At the DFT (r2SCAN) level, LiSiB (Pnma) (no spin) shows a volume of 11 Å^3/atom.